Compound; Symmetry; Case; Method; Remark; Result
InAl2BAs4; P3m1; on the lattice of InAl2BP4; r2SCAN; -; theoretical band gap Eg 0.00 eV
WPd2; Immm; +2% biaxial strain in the (001) plane; EAM (force field); without LO-TO splitting; top zone-centre optical mode 173 cm⁻¹
MgScHf intermetallic; I4mm, #107; -; r2SCAN; -; "in-plane ρλ product 17.41 10⁻¹⁶ Ω m²; c-axis resistivity scaling figure of merit (ρ0λ) 71.76 10⁻¹⁶ Ω m²"
Ti8CuRuRh2 intermetallic; I4/mmm, #139; -; r2SCAN+SOC; -; N(E) within ~0.4 eV of EF 0.655 states/eV per atom
Ba2Zn3; R-3m; -; PBEsol; without LO-TO splitting; top zone-centre optical mode 139 cm⁻¹
Ge3Sb2SeTe5; R3m, #160; -; rVV10; -; formation energy from the elements -0.11 eV per atom
ordered Ba0.5Ca0.5AuP; P-3m1, #164; -; r2SCAN; -; "density 7.577 g/cm³; average nearest-neighbor distance 2.760 angstrom; a-axis lattice constant 4.345 angstrom; lattice parameter c 8.489 angstrom; mean distance between the phosphorus site and the 3 closest atoms 2.510 angstrom"
Li2HgSnSeTe3; Cm, #8; +2.4% uniaxial strain along [010]; LDA; -; "strain energy per atom 1.988 meV atom⁻¹; uniaxial stress σ (positive in tension) 0.908 GPa"
calcium platinum oxide (Ca2PtO4); Cmmm, #65; -; MACE-MPA-0 (machine-learned potential); -; "Hill-averaged shear modulus GH 47.82 GPa; modulus of elasticity (Hill average) 123.1 GPa; ν_VRH 0.288; polycrystalline longitudinal elastic wave velocity vl 5.393 km/s; isotropic aggregate VS 2.945 km/s; Debye temperature from elastic constants 400.1 K"
fluorite-type nickel disilicide; -; +1.2% biaxial strain in the (111) plane; PBEsol+DMFT; -; "highest long-lived on-site d-electron moment in the paramagnetic (PM) phase 0.000 μ_B; largest instantaneous d-shell moment m_inst 0.976 μ_B; quasi-particle mass in units of the bare band mass 1.065"
ordered Ga0.75In0.25P0.75Sb0.25; Amm2, #38; -; vdW-DF2; -; volume per atom 26.8 Å3/atom
Sn7Ge4Si; P3m1, #156; -; GFN1-xTB (tight binding); -; volume per atom 29.2 Å3/atom